First-principles data

Formula; Symmetry; Theory; Result
LiCu2F5; Cmcm; r2SCAN; "a-axis electron effective mass 4.1 mₑ; conduction-band effective mass along c 7.1 mₑ"
InMgSc; P6_3/mmc, no. 194; r2SCAN; "plasma frequency ω_p 3.03 eV; Fermi velocity v_F (rms) 6.38 ×10⁵ m/s; electrical resistivity times electron MFP 35.9 ×10⁻¹⁶ Ω m²; smallest intraband plasma frequency 2.73 eV; plasma frequency along the direction where it is highest 3.57 eV; figure of merit ρλ along the optimal transport axis 26.8 ×10⁻¹⁶ Ω m²"
stannous phosphite (SnHPO3); Cc, no. 9; r2SCAN+rVV10; "V_zz at the P nucleus -2.02 ×10²¹ V/m²; P-site field-gradient asymmetry parameter 0.06"
Cl2GeNd2; P-3m1, no. 164; r2SCAN+rVV10; "magnitude of the Cl quadrupole coupling constant 3.12 MHz; highest nuclear quadrupole resonance frequency of chlorine 1.56 MHz"
Ag4AuBr5; R3m, no. 160; r2SCAN+rVV10; "mean net atomic charge of Ag from Bader analysis 0.49 e; mean net atomic charge of Au from Bader analysis 0.25 e; mean net atomic charge of Br from Bader analysis -0.44 e"
AlBaGa2Ru; P4/mmm, no. 123; r2SCAN; "mean net atomic charge of Ba from Bader analysis 1.07 e; mean net atomic charge of Ru from Bader analysis -2.17 e; mean net atomic charge of Ga from Bader analysis -0.04 e; mean net atomic charge of Al from Bader analysis 1.18 e"
A-site-ordered perovskite YCu3Mn4O12; Im-3; r2SCAN+U; "local magnetic moment on Cu -0.67 μB; local magnetic moment on Mn 2.87 μB; local magnetic moment on O -0.09 μB"
Cl6NaNbTl; P-31c, no. 163; r2SCAN+rVV10; "energy above hull (E_hull) 54 meV atom⁻¹; cohesive energy E_c 3.63 eV/atom; ρ_calc 3.39 g/cm³; DFT+SOC formation energy -1.595 eV/atom"